Computed values

| Formula | Space group | System | Functional | Remark | Highest Γ-point phonon frequency [cm^-1] |
|---|---|---|---|---|---|
| rhombohedral Ba2La4SO7 | R3m, No. 160 | - | PET-OMAD-S+D3(BJ) (machine-learned potential) | without LO-TO splitting | 494 |
| Pt3Pd | I4/mmm | +3% biaxial strain in the (001) plane | HSE06 hybrid DFT | without LO-TO splitting | 204 |
| rhombohedral In4Ga3P3As4 | R3m, No. 160 | - | r2SCAN meta-GGA | without LO-TO splitting | 361 |
| monoclinic LiVF6 | C2/m, No. 12 | - | r2SCAN meta-GGA | without LO-TO splitting | 689 |